DFT results

With scalar-relativistic r²SCAN, we obtain for a neutral He atom interacting with a neutral Ne atom in vacuum (unrestricted formalism, lowest electronic state obtained) an expectation value of S² (0.05 Å apart) of 0.00, an expectation value of S² (0.07 Å apart) of 0.00, an expectation value of S² (0.1 Å apart) of 0.00, an expectation value of S² (0.125 Å apart) of 0.00, an expectation value of S² (0.15 Å apart) of 0.00 and an expectation value of S² (0.2 Å apart) of 0.00.
Calculations on anion dissociation (BF2I⁻ → BFI + F⁻, gas phase) with ωB97M-V//ωB97X-D3(BJ) (remark: not checked against measurements) yield a dissociation energy at 0 K of 4.07 eV.
Calculations on amorphous indium zinc oxide (In:Zn = 1:2 in atomic ratio) with interstitial hydrogen (156-atom model no. 7, EF = E_CBM, chemical potential from ½H2) with DD-PBE0 (remark: a learned potential made the glass; the activation energy is too high, to judge by measurements; a lower path may be missing) yield a lowest formation energy plus long-range migration barrier (charge +1) of 0.36 eV.
With r²SCAN+rVV10, we obtain for monoclinic (P21/c) ZrO2 with Al on 6.25% of the cation sites, Y on 6.25% of the cation sites and compensating vacancies on 3.12% of the O sites (stress-free, one quasi-random Zr28Al2Y2O62 cell) (remark: not checked against measurements; a more distorted form of the stress-free polar phase is lower) an energy relative to the polar Pca21 phase of -36.8 meV per formula unit.
Calculations on AlH(CH3)2* + TiI4* → AlH(CH3)2I* + TiI3* on Al3Ti(110) (Al termination) with rev-vdW-DF2 (remark: this method puts whole depositions too far uphill; a bond is so stretched that an adsorbate may be little more than its pieces) yield a reaction energy (each species adsorbed separately) of -0.12 eV.
With LAK + Landauer transport, we obtain for bcc Mo Σ23 asymmetric GB (40.5°, (5 -14 3)/(-5 -13 6)) with an interstitial C atom (82 sites prescreened with a machine-learned potential, this one at rank 52 from the most stable, 0.66 solute atoms per square nanometre) (remark: the same calculation in r2SCAN missed its lab check on pure metals' clean boundaries) a specific resistance added to the clean boundary's of 0.055 fΩ m², a specific resistance of 1.03 fΩ m², a mean electron reflection probability (incident from the (5 -14 3) grain) of 55.1 %, a mean electron reflection probability (incident from the (-5 -13 6) grain) of 54.3 % and a Landauer conductance per area of 0.5311 ×10¹⁵ S/m².
Calculations on LaAg2Si2 in I4/mmm (r2SCAN-optimized geometry) with r²SCAN + Boltzmann transport with a constant mean free path (remark: this method missed its lab check) yield an apparent carrier density from the size of the mean Hall coefficient at 295 K of 1.56 ×10²² cm⁻³ and a Hall mobility at 295 K per nm of mean free path of 1.95 cm²/(V s).
Calculations on a Zn atom (bonded to 4 O; 3.07 Å from the defect) at an O vacancy (charge +2; the missing O was bonded to 4 Zn; nearest metals Zn at 1.9 Å, Zn at 2.3 Å, Zn at 2.3 Å, Zn at 2.6 Å and Zn at 3.1 Å) in amorphous In-Zn oxide (In:Zn = 1:5) with r2SCAN meta-GGA (remark: not checked against measurements; a learned potential made the glass; without the cell's charged background, about 0.2 eV higher per unit of positive charge; with the core hole its sign may differ) yield an initial-state Zn 1s binding-energy shift (relative to its element's mean in the defect-free film) of -0.08 eV and an initial-state Zn 1s binding-energy shift (relative to the same atom without the defect) of 0.35 eV.
With r²SCAN+rVV10, we obtain for lone Hf atom on a substrate-free pristine 1T-SnS2 single layer (at the site with the largest binding energy) (remark: the spin state depends on the k-mesh) a Hirshfeld moment of Hf of 0.17 μB and a net spin moment of 2 μB.
Calculations on the gas-phase reaction SnMe4 + H2O → SnMe3(OH) + CH4 with ωB97M-V//PBE0-D3(BJ) (remark: not checked against measurements) yield a reaction enthalpy at 298 K of -51.6 kJ/mol, a Gibbs energy of reaction at 298 K and 1 bar of -56 kJ/mol, a Gibbs energy of reaction at 500 K and 1 bar of -58 kJ/mol and a Gibbs energy of reaction at 700 K and 1 bar of -61 kJ/mol.
With binary-encounter-Bethe (BEB) theory on Hartree-Fock orbitals with an ωB97M-V threshold, we obtain for gaseous SnCl3(NSi2H6) (name: trichloro(disilylamido)tin) (remark: not checked against measurements) a total electron-impact ionization cross section at 12 eV of 0.256 Å², a total electron-impact ionization cross section at 15 eV of 2.02 Å², a total electron-impact ionization cross section at 20 eV of 7.32 Å², a total electron-impact ionization cross section at 30 eV of 14.7 Å², a total electron-impact ionization cross section at 50 eV of 20.3 Å² and a total electron-impact ionization cross section at 70 eV of 21.2 Å².
Calculations on As on C's site next to B on C's site in C in Fd-3m (in its lowest form at each charge) with HSE06 hybrid DFT yield a relaxation volume (charge 0) of 12.2 Å³, a slope of the formation energy with tensile biaxial strain in the (001) plane (charge 0) of -633 meV/%, a slope of the formation energy with tensile strain under uniaxial stress along [110] (charge 0, minimum over orientations) of -315 meV/% and a slope of the formation energy with tensile strain under uniaxial stress along [110] (charge 0, maximum over orientations) of -312 meV/%.